First-principles data

- wurtzite ZnO [P63mc], vacancy on O's site, charge +2, no free-carrier scattering, 1e20 defects/cm³, 300 K, relaxation-time approximation: r2SCAN + T-matrix and Boltzmann transport (remark: this method missed its lab check on dopants that give free carriers; the defect's scattering is probably a little low; a lower structure may have been missed; this charge state may not be the stable one) ν at 50% cumulative κ_L 1.8 THz, phonon MFP at 50% thermal conductivity accumulation 68 nm
- bond cleavage in gaseous TiOBr2⁻ yielding TiBr2⁻ and a neutral O atom: ωB97M-V//ωB97X-D3(BJ) (remark: not checked against measurements; unsure, as CCSD(T) disagrees; a ground state's spin is unsure) dissociation energy at 0 K 7.60 eV